Calculated properties

Compound	Symmetry	Case	Theory	Remark	Nb-rich equilibrium activation enthalpy of diffusion via V_Nb, with its most stable site as the zero of energy [eV]	Activation energy for Nb-vacancy-mediated diffusion at equilibrium under N-rich conditions, referenced to the most stable site [eV]
hexagonal niobium nitride	P-6m2	Zr solute, Δμ_i ≤ 0 and vacancy E_f ≥ 0 as the only bounds on the rich limits, no limits from other compounds	RPBE on r2SCAN geometries	the same calculation in r2SCAN missed its lab check	5.66	3.75
tetragonal Nb4N3	I4/mmm	Si solute, Δμ_i ≤ 0 and vacancy E_f ≥ 0 as the only bounds on the rich limits, no limits from other compounds	PBEsol on r2SCAN geometries	the same calculation in r2SCAN missed its lab check	5.71	3.54